DFT results

F6PaRb [Cmme, #67]
functional: r2SCAN+rVV10
F 2p electron count per atom (filled states): 5.4
occupied F 2p band centre relative to the VBM: -1.39 eV